First-principles data

[ωB97X-D3(BJ)] gas-phase protolysis Pt(CH3O)(MeCp)(CH3)2 + CH3OH → Pt(CH3O)2(MeCp)(CH3) + CH4: r_Pt–O (new bond in product 1) = 1.99 angstrom, Mayer's bond order for the new platinum-oxygen bond in the first-listed product = 0.68, Hirshfeld charge q(Pt) in the first product = 0.60 e, interatomic distance R(H-C) of the newly created bond in the second product = 1.10 angstrom, Mayer bond order (MBO) of the newly formed H–C bond in the second product = 1.00